Simulation summary

compound, symmetry, system, method, remark, result
H_i in a-In-Ga-O (In:Ga = 2:1), -, mean across sites, HSE, "a learned potential made the glass; not checked against measurements; some of its traps are shallow in r2SCAN, and may ionise in a larger cell", energy of a hydroxyl with two nearby trapped electrons relative to the hydride in charge state -1 -0.19 eV
the gas-phase dissociative electron attachment e⁻ + MoI3 → MoI2 + I⁻, -, -, ωB97M-V//ωB97X-D3(BJ), not checked against measurements, thermochemical threshold E_th(0 K) -0.53 eV
appearance of F⁺ from gaseous C2F5CN under electron impact (co-products: CF3CFCN + 2 e⁻), -, parent molecule: pentafluoropropionitrile, r²SCAN-D4//ωB97X-D3(BJ), -, thermochemical threshold E_th(0 K) 21.82 eV
Y5Si3H, No. 193, DFT-r2SCAN optimised crystal structure, PBEsol + Boltzmann transport with a constant mean free path, "the same calculation in r2SCAN missed its lab check; a lower, magnetic state may exist; the mean Hall coefficient's sign depends on the scattering that is assumed; so anisotropic that a polycrystal's value can lie far from the mean", "low-field Hall coefficient R_0 for H ∥ a at T = 295 K -8.83 ×10⁻¹⁰ m³/C; ordinary weak-field Hall coefficient at 295 K with the field along the c axis (negative for electron-like carriers) 22.1 ×10⁻¹⁰ m³/C; orientation-averaged normal Hall coefficient at 295 K (low field, negative for n-type conduction) 1.49 ×10⁻¹⁰ m³/C"
polar o-phase (Pca21) HfO2 (001) film with 8 layers of metal ions and vacuum on both sides, -, "bulk polarization along c, both surfaces with 2 H2O adsorbed apiece per 26 Å² cell, surface polarity assigned as cleaved", r²SCAN+rVV10, "not checked against measurements; the film left that phase as it relaxed, and what it became depends on the search; sensitive to the arrangement of H; the k-mesh can miss a band edge", ionization potential E_vac − E_VBM at the positively polarized surface 4.90 eV; ionization potential (IP) of the negative polar face 5.35 eV
amorphous Si3N4 with NH2 and NH (rearranged configuration), -, "one impact of a neutral 25 eV Ar atom, incident along the normal, on a line that passes 1.32 Å from N 3.1 Å below the top and 1.86 Å from N 2.8 Å below the top, slab at 0 K, at the moment of the greatest force on the projectile", PBEsol on r²SCAN geometries, "not checked against measurements; one trajectory, not a mean; a learned potential made the glass", "relative potential energy (reference: substrate at rest, projectile far from the surface) 13.10 eV"
"Hf/C co-substituted wurtzite Al0.67Sc0.33N (4.17% of cation sites Hf, 4.17% of anion sites C)", -, "zero pressure, one Al30Sc16Hf2C2N46 SQS", r²SCAN, -, stiffened longitudinal acoustic velocity along c 8.20 km/s
"cyclo[C(CH2CH3)(Si)CHCHCHCH] ring on Ni-terminated Ni2Si(100), δ phase, axes ordered b < a < c", -, -, rev-vdW-DF2, -, nearest-neighbour Si_ads–Ni_surf distance 2.31 angstrom; shortest silicon-silicon bond from adsorbate to surface 2.56 angstrom; nearest-neighbour C_ads–Ni_surf distance 2.10 angstrom; longest C-C bond length in the adsorbate 1.55 angstrom; r(C–Si) within the adsorbate 1.98 angstrom
the gas-phase ligand exchange Ti(N(CH3)2)3Cp + BH3 → TiH(N(CH3)2)2Cp + BH2N(CH3)2, -, -, ωB97X-D3(BJ), -, d(Ti-N) for the reacting bond of reactant 1 1.91 angstrom; MBO of the reacting Ti–N bond in reactant 1 1.00; atomic charge of Ti in the first reactant from Hirshfeld population analysis 0.44 e; B–H interatomic distance for the bond undergoing reaction in the second reactant 1.20 angstrom; MBO of the reacting B–H bond in reactant 2 0.98; Hirshfeld (stockholder) charge of boron in the second reactant 0.18 e
Y-doped polar orthorhombic ZrO2 (Pca2₁) with Y on 6.25% of cation sites and charge-compensating vacancies on 1.56% of O sites, -, "(111) layer under equibiaxial strain of -1%, one Zr30Y2O63 special quasi-random cell, domain-wall-free polarization reversal through the tetragonal phase", HSE06 on r²SCAN+rVV10 geometries, not checked against measurements, "transition-state energy for polarization switching, relative to the initial polar state 31.0 meV per formula unit"
Si-N bond breaking by aqueous N(CH3)4⁺/OH⁻ etchant in the Si nitride model cluster Si(OH)3-N(SiH3)2, -, "1 M pre-complexed etchant, +3 explicit H2O, associative route", LC-ωPBE-D3(BJ)/SMD//B3LYP-D4, this method missed its lab check; the change with temperature is unreliable; ωB97M-V's Si-N barriers are far below those from measured etch rates, decadic logarithm of the Eyring–Polanyi rate per bond in s⁻¹ at 80 °C with the pre-formed etchant complex at 1 mol dm⁻³ 2.7
amorphous In-Ga oxide (In:Ga = 3:1), -, "In atom (bonded to 6 O; 3.67 Å from the defect) at an O vacancy holding one H (charge -1; as H on metal; the missing O was bonded to 3 In and 1 Ga; nearest metals Ga at 1.3 Å, In at 1.7 Å, In at 2.6 Å, In at 2.6 Å and In at 3.7 Å)", LAK on r²SCAN geometries, "such values missed their lab check, which had only other elements; a learned potential made the glass; metals trap two of the electrons, and in HSE06 such forms are almost never as stable as charge +1; the sign means little, as η is near 1", ¹¹⁵In quadrupolar coupling constant C_Q 151 MHz
polar orthorhombic (Pca21) HfO2 with Sm on 18.8% of the cation sites and compensating vacancies on 4.69% of the O sites, -, "stress-free, one quasi-random Hf26Sm6O61 cell", HSE, the polar phase is strongly distorted, average clamped static dielectric constant 24.4; static relative permittivity ε_r along the long axis a at constant strain 20.8; static relative permittivity ε_r along the b axis at constant strain 23.8; static dielectric constant parallel to the polarization axis c at constant strain 28.5
α-cristobalite SiO2 (101) with silanol number α_OH = 4.9 nm⁻² (single silanols), -, surface Si atom (bonded to 4 O; 1.4 Å below the surface's top heavy atom; one of 4 alike), PBEsol ΔSCF on r²SCAN+rVV10 geometries, "its lab check passed, but had no case like this", "Si 2p3/2 core ionization energy (vacuum-level reference, calibrated using one measured peak) 108.51 eV; Si 2p3/2 binding energy shift relative to the substrate peak 0.11 eV"
wurtzite Al0.67Sc0.33N co-doped with Zn (2.08% of cation sites) and Hf (2.08% of cation sites), -, "zero pressure, one Al30Sc16HfZnN48 SQS", GGA-PBEsol, the same calculation in r2SCAN+rVV10 missed its lab check, thickness-mode electromechanical coupling coefficient kt² 25.6 %
the gas-phase dissociation RhCp(CO)2 → Rh(CO)2 + Cp, -, -, ωB97M-V//ωB97X-D3(BJ), not checked against measurements, D_0 3.73 eV
near-interfacial In DB backed by one O and two As in the HfO2/InAs(001) heterostructure (In-terminated substrate), -, "0.3 Å into the InAs from interface 1, the upper cation-terminated (001) face of InAs against HfO2, total charge 0, reaction: In-H → bare In + H in a nearby bond", r²SCAN + transition-state theory with a kT/h prefactor, one path at one site in one model; the bonds that change differ from those named; not checked against measurements, "lg(k_f/s⁻¹), ZPE-corrected, at 125 °C -4.7; lg(k_f/s⁻¹), ZPE-corrected, at 400 °C 2.7; log10 of the reverse-reaction rate per second with zero-point vibrational energy correction, 125 °C 9.6; log10 of the reverse-reaction rate per second with zero-point vibrational energy correction, 400 °C 11.2"
reaction Ti(N(CH3)2)4* → Ti(N(CH3)2)3* + N(CH3)2* on Si-terminated C54-TiSi2(111) precovered with 17.6 Ti per nm², -, simulation cell of 1.82 nm² in the surface plane, optB88-vdW//rev-vdW-DF2, "the same calculation in rev-vdW-DF2 missed its lab check on clean surfaces' barriers; the barrier may be too high, as the path starts above the reactants' lowest state; the program warned about an electronic state; the clean surface was searched harder than the layer; it binds differently on the clean surface", "transition-state destabilisation relative to the clean surface, both energies referenced to the gas (positive = less stable) -1.34 eV"
a stack of monoclinic HfO2(010) between TiN(001) electrodes with 7.5 more O per nm², -, interface 1, HSE, one small model of the interface; this method failed its lab check on electron barriers, "metal/oxide valence band offset, E_F − E_V(oxide) 3.45 eV"
tantalum pentabromide, No. 62, -, r²SCAN+rVV10//rev-vdW-DF2, not checked against measurements, "Δ_fH at T = 298 K, harmonic, referenced to Ta(s) + Br2(g) at p(Br2) = 1 bar -1.291 eV per atom"
HF + Ga(OH)2(PH2)(H2O) → PH3 + GaF(OH)2(H2O) (in water), -, "solutes in molecular (undissociated) form, 1 M in pure water, implicit solvation only", PBE0-D3(BJ)/SMD//B3LYP-D4, checked against only a few measurements; the continuum hydrates HF too weakly, free energy of reaction ΔG_r (T = 25 °C) -49.2 kJ/mol
tetragonal (P42/nmc) HfO2 with Ba on 3.12% of the cation sites and compensating vacancies on 1.56% of the O sites, -, "clamped to the polar phase's (111) plane at -2% biaxial strain, in its own lowest orientation, one quasi-random Hf31BaO63 cell", GGA-PBEsol, "not checked against measurements; the tetragonal cell is distorted, and is tetragonal only on average", shortest axis of the pseudocubic unit cell 5.076 angstrom; intermediate pseudocubic lattice constant 5.089 angstrom; largest of the three pseudocubic cell lengths 5.121 angstrom
gas-phase reaction AgMe → Ag + Me, -, -, CCSD(T)//PBE0-D3(BJ), -, bond-breaking enthalpy at 298 K 185.7 kJ/mol
monolayer H-WSTe (Te-W-S from bottom to top) on monolayer MoSe2 with AbA BaB stacking, -, "atomic planes listed from the bottom, A/B/C for anions, layers strained to share one in-plane unit cell", HSE06-D3(BJ) on r²SCAN+rVV10 geometries, not checked against measurements, "Δφ (electrostatic potential in vacuum, above minus below) -1399.0 mV"